Calculated properties

gaseous BiMe3, name: trimethylbismuth by ωB97M-V//ωB97X-D3(BJ) => cation energy change on optimisation from the neutral molecule's geometry -0.47 eV
an N dangling bond (backed by two Si) near the interface of SiO2 on Si3N4, 6.6 Å into the amorphous Si3N4 from interface 2 by r2SCAN (remark: one site in one model; shallow levels aren't counted) => preferred charge state for a Fermi level at the valence band top of amorphous Si3N4 1 e, equilibrium defect charge in the n-type limit, EF = EC of amorphous Si3N4 -1 e
Al(CH2CHCH2)(CH3)2* dissociation into Al(CH3)2* and CH2CHCH2* on the Al/Co-terminated CoAl(110) surface by RPBE//rev-vdW-DF2 (remark: only an estimate, as no saddle converged) => apparent activation energy relative to the gas-phase reactant -1.25 eV
methylated amorphous SiO2 (a model of SiOCH), with 2.8 Si-CH3 and 1.4 OH per nm², bis(diethylamino)silane adsorbed, 1.45 nm² cell by r²SCAN+rVV10 (remark: one patch of a glass that a learned potential made; the slab may have a lower form) => closest N···H contact, N of the molecule to H of the surface 1.67 Å, maximum fractional increase in the molecule's Si-N bond length upon adsorption 3 %, q_Bader of the adsorbed molecule 0.08 e